r²SCAN run on VFeGa intermetallic, slab cut parallel to the (110) plane, around 10 angstroms thick, outermost gallium swapped out for zinc (remark: doubtful) finished: electron work function = 4.82 eV
r²SCAN run on Sc3Rh2 intermetallic, slab cut parallel to the (0001) plane, around 11 angstroms thick, outermost scandium swapped out for lutetium finished: electron work function = 2.53 eV
r²SCAN run on Ti4VGa5 in P4/mmm, (110) surface, 5.8 Å film (remark: doubtful) finished: electron work function = 4.09 eV
r2SCAN+rVV10 run on Sc5Ru4Ga in P4/mmm, (110) surface, 9.1 Å film finished: electron work function = 4.12 eV
rMGGAC run on Nb2IrSi2 in P4/mbm, (100) surface, 6.1 Å film finished: electron work function = 4.54 eV
LDA run on cubic RuIr3 intermetallic in Pm-3m, (111) slab, d_slab = 11.0 Å finished: electron work function = 5.72 eV
r²SCAN run on trigonal RuNi3Cu2 intermetallic in P3m1, (11-20) slab, d_slab = 3.8 Å (remark: doubtful) finished: electron work function = 4.29 eV
GGA-PBEsol run on HfPd2In, (110) film, about 10 Å thick, with Al for the outermost In finished: electron work function = 4.29 eV